Computed values

| Compound | Symmetry | System | Theory | Remark | Surface energy [J/m2] |
|---|---|---|---|---|---|
| Nb3Si2 | P4/mbm | (100) surface, 16.8 Å film | optB88-vdW | doubtful: it includes the strain energy of another functional's geometry | 2.5 |
| Pt$_5$Ta | C2/m, No. 12 | (110) facet, 14.1 Å thick | PBEsol | - | 2.5 |
| Ni$_2$Co$_3$Fe | P3m1, No. 156 | (11$\bar{2}$0) facet, 6.1 Å thick | HSE06 | doubtful: it includes the strain energy of another functional's geometry | 1.8 |
| Bi$_2$AuSb | R$\bar{3}$m, No. 166 | (10$\bar{1}$0) facet, 7.4 Å thick | PBEsol | - | 0.5 |
| RuPt5Pd4 | P4/mmm | (110) surface, 7.7 Å film | HSE06 | doubtful: it includes the strain energy of another functional's geometry | 1.9 |
| Ti3Ta2Ru4Co | P4mm | (110) surface, 6.4 Å film | LDA | doubtful: it includes the strain energy of another functional's geometry | 2.8 |
| SrS2 | C2/c | (010) surface, 11.2 Å film | optB88-vdW | doubtful: it includes the strain energy of another functional's geometry | 0.9 |
| Ni4Al | Imma | (100) surface, 7.6 Å film | PBEsol | - | 2.4 |
| ordered W$_{0.25}$Mo$_{0.75}$ | Fm$\bar{3}$m, No. 225 | (110) facet, 8.9 Å thick | MS1 | doubtful: it includes the strain energy of another functional's geometry | 3.2 |
| Mg5Pd6Sn | P2/m | (001) surface, 19.9 Å film | r2SCAN+rVV10 | - | 1.5 |
| magnesium acetylide | P4$_2$/mnm, No. 136 | (110) facet, 8.3 Å thick | r²SCAN | - | 0.8 |
| SrHSBr | P6$_3$mc, No. 186 | (11$\bar{2}$0) facet, 9.3 Å thick | rev-vdW-DF2 | doubtful: it includes the strain energy of another functional's geometry | 0.4 |